Calculated properties

Crystal  Symmetry  System  Theory  Remark  Result
*Al(CH$_{3}$)$_{3}$Cl → *Al(CH$_{3}$)$_{2}$Cl + *CH$_{3}$ on the Al-terminated (100) facet of NiAl  -  -  harmonic transition-state theory on r2SCAN+rVV10//rev-vdW-DF2  the same calculation in rev-vdW-DF2 missed its lab check on barriers  log10 of the backward rate constant in s⁻¹ (300 °C, per site at unit coverages) 4.5
aqueous [Ga(C5H7O2)2(H2O)2]⁺  -  octahedral, singlet, ligand bound by 4 carbonyl O; ligand, in any protonation state: acetylacetonate  ωB97M-V/SMD//B3LYP-D4 with no outer waters  -  lowest Wiberg bond order from Ga to the ligand's carbonyl O 0.45; highest Wiberg bond order from Ga to the ligand's carbonyl O 0.47; Wiberg bond order from Ga to water 0.34
α-Al2O3  R-3c  La on Al's site next to interstitial O, charge -1, spin 1/2, about C1 symmetry, nucleus: Al with 6 O at 1.80 to 2.05 Å, 2.41 Å from the atom with the most spin  DD-PBE0 on HSE06 geometries  this charge is never the stable one; the isotropic part lacks core polarization  isotropic ²⁷Al hyperfine coupling a -16.0 MHz; axial ²⁷Al hyperfine coupling b (A∥ = a + 2b) 0.92 MHz
interstitial Ge in Si-rich a-SiN:H (13 at.% H)  -  net charge 0, mean of the cells  DFT (r2SCAN)  the glass is a bond-switching model  net spin moment (at the transition state of migration) 0.0 μB; distance from Ge to its nearest atom (at the transition state of migration) 1.99 Å; strain energy of the glass (at the transition state of migration) 3.06 eV
amorphous In-Ga oxide (In:Ga = 1:2)  -  H atom (neighbours Ga at 1.63 Å (which has 3 O), In at 2.22 Å (4 O), In at 2.31 Å (5 O); nearest O at 2.68 and 2.71 Å) at an O vacancy holding one H (charge +1; as H on metal; the missing O was bonded to 2 In and 2 Ga; nearest metals Ga at 1.9 Å, In at 2.1 Å, In at 2.3 Å, Ga at 2.5 Å and Ga at 3.7 Å)  HSE06 on r2SCAN geometries  such values missed their lab check, which had only other elements; a learned potential made the glass; the structure isn't a minimum in HSE06  quadrupole coupling C_Q of ²H 0.064 MHz; field-gradient asymmetry η 0.34
monoclinic HfO2  P21/c  Te on O's site, charge +1, spin 1/2, on the O site with 3 Hf at a mean 2.08 Å, about C1 symmetry, nucleus: O with 4 Hf at 2.17 to 2.26 Å, 2.85 Å from the atom with the most spin  r2SCAN on HSE06 geometries  this charge is never the stable one; in a test radical the isotropic part was over 25% off the all-electron value  isotropic ¹⁷O hyperfine coupling a -34.5 MHz; axial ¹⁷O hyperfine coupling b (A∥ = a + 2b) -8.33 MHz
SiO$_{2}$/GaN(1-100) interface  -  O atom (bonded to 3 Si at 1.79 to 1.85 Å; 4.3 Å from the defect's centre; 4.5 Å into the amorphous SiO2 from the interface) at an O vacancy (charge +2; 5.5 Å into the amorphous SiO2 from the interface) in a stack  r2SCAN ΔSCF on HSE06 geometries  atoms' shifts narrowly missed their lab check; one small model of the interface  core-level O 1s binding-energy shift (relative to the mean line inside the amorphous SiO2 without the defect) 3.12 eV
adsorbed rhenium cluster of 5 atoms on clean GaN(10-10)  -  minimum-energy configuration found, non-reacted with the surface  DFT-PBEsol  the same calculation in r2SCAN+rVV10 missed its lab check; a larger cell may hold a lower, longer shape; the program warned about an electronic state  energy per atom relative to the bulk metal 2.86 eV; binding energy per atom against free atoms (positive if bound) 5.93 eV
non-crystalline ZnSnO$_{3}$  -  reaction Sn-O + H2 → Sn-H + H-O of one molecule with one Sn-O bond, at one 1.96 Å bond chosen for a low-lying TS, where the attacked Sn has 5 O neighbors and the leaving O has 2 Zn and 1 Sn, at 104° and 124° to the bond  r2SCAN+rVV10  barely checked against measurements; a learned potential made the glass; probably about 0.2 eV too low, to judge by coupled cluster on molecules; the search is unsure in glasses with a metal; reducing the cations instead may be far more favourable; the attacked bond doesn't fully break; a higher saddle may lie on the way  activation barrier (from the molecule's lowest state beside the bond) 0.44 eV
gaseous SiCl(NH2)2  -  name: diamidochlorosilicon  G0W0@ωB97X-D3(BJ)//ωB97X-D3(BJ)  not checked against measurements  binding energy of occupied level 7 (counted from the highest, with levels of like energy grouped) 12.4 eV; binding energy of occupied level 8 (counted from the highest, with levels of like energy grouped) 13.6 eV; binding energy of occupied level 9 (counted from the highest, with levels of like energy grouped) 14.0 eV; binding energy of occupied level 10 (counted from the highest, with levels of like energy grouped) 14.8 eV; binding energy of occupied level 11 (counted from the highest, with levels of like energy grouped) 17.1 eV; binding energy of occupied level 12 (counted from the highest, with levels of like energy grouped) 17.4 eV
the reaction SiHCl3* → SiHCl2* + Cl* on Si-terminated MnP-type RhSi(011) (axes b < a < c) precovered with 20.2 Rh per nm²  -  1.58 nm² cell  harmonic transition-state theory on r2SCAN+rVV10//rev-vdW-DF2  the same calculation in rev-vdW-DF2 missed its lab check on clean surfaces' barriers; the saddle is mainly another motion than the bond's breaking  log10 of the backward rate constant in s⁻¹ (300 °C, per site at unit coverages) -15.2; log10 of the reaction probability per collision from the gas (300 °C) 0.0
amorphous In-Zn oxide (In:Zn = 1:2)  -  Zn atom (bonded to 4 O at 1.93 to 2.01 Å), defect-free, quenched sample 4  r2SCAN with semicore states  such values missed their lab check; a learned potential made the glass  quadrupole coupling C_Q of ⁶⁷Zn -17.3 MHz
wurtzite BeO  P6$_{3}$mc  lithium atom occupying a beryllium lattice site, total magnetization (μB): 1 for q = 0, 0 for q = -1  DFT (r2SCAN)  such energies were too low in their lab check  vertical emission energy if radiative (electron capture at charge 0) 7.43 eV; vertical photoionization energy (hole release from charge 0) 1.13 eV
chlorine transfer from SiBrCl$_{2}$* to the Sc/Si-terminated ScSi(010) surface (c < a < b axis convention) to give SiBrCl* and Cl*  -  -  harmonic transition-state theory on rev-vdW-DF2  this method missed its lab check on barriers; the barrier may be too low, as DFT didn't follow the whole path  log10 of the forward rate constant in s⁻¹ (200 °C) 11.6; log10 of the forward rate constant in s⁻¹ (300 °C) 11.8; log10 of the forward rate constant in s⁻¹ (400 °C) 11.9; log10 of the backward rate constant in s⁻¹ (300 °C, per site at unit coverages) 0.9
Ru substituting for Sc at the coincidence interface of Al3Sc(111) with Ti-terminated TiN(111)  -  one solute atom per 0.87 nm², matched at 1:4 surface cells, rotated by 0°, TiN strained by -3.4% and -3.4%  DFT (r2SCAN)  this method missed its lab check; an idealized interface, with no sites tried inside the TiN; the conductor would break within itself first  Rice-Wang change in the work of separation per solute atom (negative if embrittling) (solute on the Al3Sc fracture surface) 0.09 eV; change in the work of separation per area (solute on the Al3Sc fracture surface) 0.02 J/m²
RhAl  Pm-3m  magnesium atom occupying an aluminum lattice site  optB86b-vdW on r2SCAN geometries  not checked against measurements  solution energy (against bulk Mg and bulk Al) 0.47 eV
a-In-Zn-O (cation ratio In:Zn = 1:5)  -  Zn atom (with a share of the trapped electrons; neighbours O at 1.95 and 1.95 Å; nearest metal In at 2.60 Å; 4.07 Å from the defect) at interstitial H (charge -1; as a hydroxyl; nearest metals Zn at 2.5 Å, Zn at 2.5 Å, Zn at 2.6 Å, Zn at 2.7 Å and In at 2.9 Å)  LAK ΔSCF on r2SCAN geometries  not checked against measurements; a learned potential made the glass; it may ionize in a larger cell; metals trap two of the electrons, and in HSE06 such forms are almost never as stable as charge +1; includes a lasting rearrangement of the glass; without the cell's charged background, about 0.2 eV higher per unit of positive charge  core-level Zn 2p binding-energy shift (relative to its element's mean in the defect-free film) 0.08 eV
a-In–Ga–Zn–O with cation ratio In:Ga:Zn = 1:1:2  -  O atom (bonded to 2 In and 1 Ga; 3.63 Å from the defect) at interstitial H (charge -1; as a hydroxyl; nearest metals Ga at 2.3 Å, Zn at 2.5 Å, Ga at 2.5 Å, Ga at 2.8 Å and Zn at 3.0 Å)  DFT (r2SCAN)  not checked against measurements; a learned potential made the glass; metals trap two of the electrons, and in HSE06 such forms are almost never as stable as charge +1; includes a lasting rearrangement of the glass; without the cell's charged background, about 0.2 eV higher per unit of positive charge; with the core hole its sign may differ  initial-state O 1s binding-energy shift (relative to its element's mean in the defect-free film) 0.04 eV; initial-state O 1s binding-energy shift (relative to the same atom without the defect) -0.06 eV
m-ZrO$_{2}$  -  aluminum atom occupying a zirconium lattice site adjacent to the oxygen vacancy, charge 0, spin 1/2, on the O site with 3 Zr at a mean 2.09 Å, about C1 symmetry, nucleus: O with 3 Zr at 2.05 to 2.15 Å, 4.55 Å from the atom with the most spin  DD-PBE0 on HSE06 geometries  -  isotropic ¹⁷O hyperfine coupling a -6.01 MHz; axial ¹⁷O hyperfine coupling b (A∥ = a + 2b) -3.55 MHz; quadrupole coupling eQVzz/h of ¹⁷O 1.86 MHz; net spin on the atom (in its Voronoi cell) 0.048 electrons
interstitial O near the interface of SiO2 on 4H-SiC(1-100)  -  0.1 Å into the amorphous SiO2 from interface 2, bonded to 3 Si at charge +2, bonded to 2 Si at charge -2  DFT (r2SCAN)  one site in one model; includes a wider rearrangement of the stack; the defect moves or rebonds away from this site; the same calculation in HSE06 missed its lab check  transition level above valence band of 4H-SiC (+1/0) 0.97 eV
alpha-quartz SiO$_{2}$  -  cadmium atom occupying a silicon lattice site, charge +1, spin 3/2, about C1 symmetry, nucleus: O with 1 Si at 1.67 Å and 1 Cd at 2.36 Å, 2.78 Å from the atom with the most spin, mean of 2 alike  r2SCAN on HSE06 geometries  a lower, rearranged state exists  quadrupole coupling eQVzz/h of ¹⁷O -13.2 MHz; net spin on the atom (in its Voronoi cell) 0.812 electrons
hexagonal La$_{2}$O$_{3}$(0001) hydroxylated to 10.0 OH groups/nm²  -  C atom (bonded to O and 2 C) of intact adsorbed acetylacetone (enol), θ = 0.83 nm⁻²  r2SCAN ΔSCF on r2SCAN+rVV10 geometries  not checked against measurements; one of several forms of this termination; the surface is metastable, as it has a lower form; at best metastable, as a reacted form is lower; a bond of the surface opens  initial-state part of the C 1s shift (relative to C bonded to O and 2 C in gaseous Hacac, 1.31, 1.38 and 1.49 Å from its heavy neighbours) -1.65 eV
Hf on Si's site near the interface of monoclinic HfO2(001) on amorphous SiO2  -  a-SiO$_{2}$ side, 1.6 Å from interface 2, site with 4 O nearest neighbors  TASK  one site in one model; one charge is only metastable; includes a wider rearrangement of the stack; its depth differs with its charge; the same calculation in HSE06 missed its lab check  transition level above valence band of monoclinic HfO2 (+1/0) -0.15 eV
product-side complex on the gas-phase ligand-exchange pathway from RhCl(PF3)2 + SiH2I2 to RhI(PF3)2 + SiH2ClI  -  singlet state  ωB97M-V//ωB97X-D3(BJ)  not checked against measurements  enthalpy at 298 K relative to the separated reactants -148.8 kJ/mol